DFT results

When orthorhombic AgCNS (space group Pnnm, #58) is calculated with r²SCAN, the first-shell Ag bond distance (max.) is 2.186 angstrom.